Ca4AlGa3As4O4 (Cm); PBEsol; enthalpy of formation: -1.70 eV atom⁻¹